Computed values

- Ag5La in P6/mmm, hexagonal, Mg_Ag (6-fold site), 1 in every 30 substituted: PBEsol density of electronic states g(E) within roughly 0.4 eV on either side of the Fermi level 0.629 states/eV per atom
- AuIn4IrSr2 in Pm, monoclinic: PBEsol density of electronic states g(E) within roughly 0.4 eV on either side of the Fermi level 0.472 states/eV per atom
- Hf4PdCu in P4/mmm, neutral H interstitial, 54-atom cell: HSE06 density of electronic states g(E) within roughly 0.4 eV on either side of the Fermi level 0.516 states/eV per atom
- trigonal barium silicide in P-3m1, trigonal, W_Ba, 1 in every 9 substituted: PBEsol density of electronic states g(E) within roughly 0.4 eV on either side of the Fermi level 0.467 states/eV per atom
- AuPtW in P4/nmm, tetragonal: r2SCAN density of electronic states g(E) within roughly 0.4 eV on either side of the Fermi level 0.411 states/eV per atom
- MnFe5PtPd in Amm2: r2SCAN density of electronic states g(E) within roughly 0.4 eV on either side of the Fermi level 0.621 states/eV per atom, spin polarization around the Fermi energy -54.74 %, largest atomic spin magnetic moment 3.824 Bohr magnetons
- pentatungsten trisilicide (W5Si3) in C2/c, monoclinic, Bi_W (15-fold site), 1 in every 20 substituted: r²SCAN+SOC density of electronic states g(E) within roughly 0.4 eV on either side of the Fermi level 0.531 states/eV per atom
- GaRhV2 in I4/mmm, tetragonal: r²SCAN+SOC density of electronic states g(E) within roughly 0.4 eV on either side of the Fermi level 0.667 states/eV per atom
- BIr6Ti2 in P4/mmm, tetragonal, Pd_Ir (13-fold site), 1 in every 24 substituted: r²SCAN+rVV10 density of electronic states g(E) within roughly 0.4 eV on either side of the Fermi level 0.368 states/eV per atom
- InPd2Sr5 in Fmmm, orthorhombic, La_Sr (3-fold site), 1 in every 20 substituted: N12 density of electronic states g(E) within roughly 0.4 eV on either side of the Fermi level 0.659 states/eV per atom
- MoNTa in P4/nmm, tetragonal, Ag_Mo, 12.5% Ag substitution: r2SCAN density of electronic states g(E) within roughly 0.4 eV on either side of the Fermi level 0.363 states/eV per atom
- La4PSb3 in Cmmm, orthorhombic: r2SCAN density of electronic states g(E) within roughly 0.4 eV on either side of the Fermi level 0.132 states/eV per atom
- Ag3Co2CuSn2 in R-3m, rhombohedral, neutral V_Sn, 32-site supercell: r2SCAN density of electronic states g(E) within roughly 0.4 eV on either side of the Fermi level 0.423 states/eV per atom, spin polarization around the Fermi energy -31.69 %, largest atomic spin magnetic moment 1.859 Bohr magnetons
- CuNiRu in P3m1, trigonal, neutral V_Ni, 27-site supercell: HSE06 density of electronic states g(E) within roughly 0.4 eV on either side of the Fermi level 0.750 states/eV per atom
- Al3La2Zn2 in P21/m, monoclinic, neutral V_La (12-fold site), 28-site supercell: r2SCAN density of electronic states g(E) within roughly 0.4 eV on either side of the Fermi level 0.595 states/eV per atom
- MoN6Nb2Zr3 in P3m1, trigonal: optPBE-vdW density of electronic states g(E) within roughly 0.4 eV on either side of the Fermi level 0.410 states/eV per atom